PBE0-D3(BJ)//ωB97X-D3(BJ) predicts that the splitting of a free AlHBr2 molecule into neutral AlBr2 and H fragments (remark: not checked against measurements) has a bond dissociation energy at 0 K of 3.27 eV.
r2SCAN-D4//ωB97X-D3(BJ) gives the splitting of a free AlHCl2 molecule into neutral AlCl2 and H fragments (remark: not checked against measurements) a bond dissociation energy at 0 K of 3.38 eV.
CCSD(T)//ωB97X-D3(BJ) predicts that the gas-phase dissociation CoO(OH) → CoO + OH (remark: not checked against measurements; some of this molecule's thresholds have a large triples correction) has a bond dissociation energy at 0 K of 3.97 eV.
B2GP-PLYP-D3(BJ)//ωB97X-D3(BJ) gives the gas-phase dissociation SnMe3Ph → SnMe3 + Ph (remark: not checked against measurements) a bond dissociation energy at 0 K of 3.50 eV.
PBE0-D3(BJ)//ωB97X-D3(BJ) gives the gas-phase dissociation Al(tBu)3 → Al(tBu)2 + tBu (remark: not checked against measurements) a bond dissociation energy at 0 K of 2.59 eV.
r2SCAN-D4//ωB97X-D3(BJ) gives the gas-phase dissociation ZnEt(vinyl) → Zn(vinyl) + C2H5 (remark: not checked against measurements) a bond dissociation energy at 0 K of 2.66 eV.
B2GP-PLYP-D3(BJ)//ωB97X-D3(BJ) gives the gas-phase dissociation SeO(OH) → SeO + OH (remark: not checked against measurements) a bond dissociation energy at 0 K of 2.48 eV.
B2GP-PLYP-D3(BJ)//ωB97X-D3(BJ) predicts that the gas-phase dissociation GaBr3(NHMe2) → GaBr2(NHMe2) + Br (remark: not checked against measurements) has a bond dissociation energy at 0 K of 3.93 eV.
ωB97M-V//ωB97X-D3(BJ) predicts that the gas-phase dissociation CuCp(C2Me2) → Cu(C2Me2) + Cp (C2Me2: 2-butyne) (remark: not checked against measurements) has a bond dissociation energy at 0 K of 3.54 eV.
CCSD(T)//ωB97X-D3(BJ) predicts that the gas-phase dissociation MgEt(NH2) → Mg(NH2) + C2H5 (remark: not checked against measurements) has a bond dissociation energy at 0 K of 2.45 eV.
PBE0-D3(BJ)//ωB97X-D3(BJ) gives the gas-phase dissociation SbOCl2 → SbOCl + Cl (remark: not checked against measurements) a bond dissociation energy at 0 K of 1.91 eV.
PBE0-D3(BJ)//ωB97X-D3(BJ) gives the gas-phase dissociation BMe3(NH3) → BMe2(NH3) + CH3 (remark: not checked against measurements) a bond dissociation energy at 0 K of 3.97 eV.
B2GP-PLYP-D3(BJ)//ωB97X-D3(BJ) predicts that the gas-phase dissociation TiH2F2 → TiH2F + F (remark: not checked against measurements) has a bond dissociation energy at 0 K of 6.09 eV.
CCSD(T)//ωB97X-D3(BJ) gives the SiCl + CF3 dissociation channel of the isolated Si(CF3)Cl molecule (remark: not checked against measurements) a bond dissociation energy at 0 K of 2.94 eV.
r2SCAN-D4//ωB97X-D3(BJ) gives the gas-phase dissociation ZrCl(OMe)3 → Zr(OMe)3 + Cl (remark: not checked against measurements) a bond dissociation energy at 0 K of 5.17 eV.
CCSD(T)//ωB97X-D3(BJ) gives the GaF + NH2 dissociation channel of the isolated GaF(NH2) molecule (remark: not checked against measurements) a bond dissociation energy at 0 K of 1.20 eV.
PBE0-D3(BJ)//ωB97X-D3(BJ) gives the gas-phase dissociation ZrPhCl3 → ZrCl3 + Ph (remark: not checked against measurements) a bond dissociation energy at 0 K of 3.36 eV.
PBE0-D3(BJ)//ωB97X-D3(BJ) predicts that the InH3 + AsH3 dissociation channel of the isolated InH3(AsH3) molecule (remark: not checked against measurements) has a bond dissociation energy at 0 K of 0.35 eV.
ωB97M-V//ωB97X-D3(BJ) gives the splitting of a free IrO2Br2 molecule into neutral IrO2Br and Br fragments (remark: not checked against measurements) a bond dissociation energy at 0 K of 0.80 eV.
CCSD(T)//ωB97X-D3(BJ) predicts that the gas-phase dissociation SiH2Me → SiHMe + H (remark: not checked against measurements) has a bond dissociation energy at 0 K of 2.86 eV.
r2SCAN-D4//ωB97X-D3(BJ) predicts that vapor-phase Mg(OH) splitting into one magnesium atom and OH (remark: not checked against measurements) has a bond dissociation energy at 0 K of 3.24 eV.
ωB97M-V//ωB97X-D3(BJ) predicts that the NO + OH dissociation channel of the isolated HONO molecule (parent molecule: nitrous acid) (remark: not checked against measurements) has a bond dissociation energy at 0 K of 2.06 eV.
CCSD(T)//ωB97X-D3(BJ) predicts that the splitting of a free TiF(OH) molecule into neutral Ti(OH) and F fragments (remark: not checked against measurements; a ground state's spin is unsure) has a bond dissociation energy at 0 K of 6.78 eV.
B2GP-PLYP-D3(BJ)//ωB97X-D3(BJ) predicts that the GaBr3 + CO dissociation channel of the isolated GaBr3(CO) molecule (remark: not checked against measurements) has a bond dissociation energy at 0 K of 0.30 eV.
ωB97M-V//ωB97X-D3(BJ) predicts that the gas-phase dissociation CH2Br2 → CHBr2 + H (remark: not checked against measurements) has a bond dissociation energy at 0 K of 4.13 eV.
ωB97M-V//ωB97X-D3(BJ) predicts that the gas-phase dissociation PFBr2 → PFBr + Br (remark: not checked against measurements) has a bond dissociation energy at 0 K of 2.74 eV.
PBE0-D3(BJ)//ωB97X-D3(BJ) predicts that the gas-phase dissociation TaCl5(NHMe2) → TaCl5 + HNMe2 (remark: not checked against measurements) has a bond dissociation energy at 0 K of 1.30 eV.
r2SCAN-D4//ωB97X-D3(BJ) predicts that the gas-phase dissociation InMe(NH2)2 → In(NH2)2 + CH3 (remark: not checked against measurements) has a bond dissociation energy at 0 K of 2.40 eV.
ωB97M-V//ωB97X-D3(BJ) gives the gas-phase dissociation SiCl(OSiH3) → Si(OSiH3) + Cl (remark: not checked against measurements) a bond dissociation energy at 0 K of 4.76 eV.
PBE0-D3(BJ)//ωB97X-D3(BJ) predicts that the Mo(C4H6)(CO)2 + CO dissociation channel of the isolated Mo(C4H6)(CO)3 molecule (ligand: butadiene) (remark: not checked against measurements) has a bond dissociation energy at 0 K of 1.99 eV.
B2GP-PLYP-D3(BJ)//ωB97X-D3(BJ) predicts that the gas-phase dissociation Ru(allyl)Cl(CO)3 → Ru(allyl)Cl(CO)2 + CO (remark: not checked against measurements) has a bond dissociation energy at 0 K of 1.61 eV.
B2GP-PLYP-D3(BJ)//ωB97X-D3(BJ) gives the gas-phase dissociation SiH3(SMe) → SiH3 + SMe (remark: not checked against measurements) a bond dissociation energy at 0 K of 3.52 eV.